| Compound | System | Theory | Remark | E_f(EF,electrode) relative to molecular H2 [eV] |
|---|---|---|---|---|
| H interstitial in a TaN(001)/amorphous SiO2/TaN(001) stack containing 4.0 additional O per nm² | 3.2 Å inside the electrode from interface 1, 8.0×10¹³ per cm² | LAK | one site in one model; not checked against measurements | 1.23 |